At the PBE level, MnWSb$_{2}$ (P$\bar{3}$m1) (lattice parameters set to VWSb$_{2}$ values) shows a Fermi-level density of states of 0.798 states/eV per atom and a largest on-site spin moment of 3.092 μ_B.

At the PBE0+D4 level, Ca$_{5}$CdO$_{6}$ (Cm) (-1.5% strain applied along the [100] axis) shows a calculated energy gap of 4.51 eV.

According to r2SCAN, MgCdCo2O4 (Pm) (remark: not the ground state) has a net magnetization of 0.75 μB per atom.

According to PBEsol, W$_{2}$Re (Fmmm) has a unit cell dimension a of 3.126 Å, a cell parameter along the b axis of 4.439 Å, a c-axis length of 13.28 Å, a mass density of 19.96 g/cc, a mean distance to the closest neighbouring atom of 2.699 Å and a distance from rhenium to the closest atom in its first coordination shell of 2.699 Å.